Simulation summary

crystal & space group & theory & calculated band-gap energy [eV] \\
\hline
Au2GeO3 & Cc & M05 & 2.58 \\